DFT results

With PBEsol, we obtain for a rhombohedral AcTlSe<sub>2</sub>(11-20) slab (R-3m) (4.5 Å thick film) a surface energy of 0.47 J/m2. Calculations on the neutral In vacancy in rhombohedral ordered Ag<sub>3</sub>In<sub>0.5</sub>Al<sub>0.5</sub> (R-3) (supercell size: 32 atoms) with r²SCAN yield a density of states within about 0.4 eV of the Fermi level of 0.293 states/eV per atom. With rev-vdW-DF2, we obtain for a tetragonal ordered SrMg<sub>0.5</sub>Zn<sub>0.5</sub>(110) slab (P4/mmm) (13.7 Å thick film) a work function of 2.78 eV. Calculations on tetragonal ordered Hf<sub>0.8</sub>Ti<sub>0.2</sub>N (I4/m) with PBEsol yield a density of states within about 0.2 eV of the Fermi level of 0.365 states/eV per atom.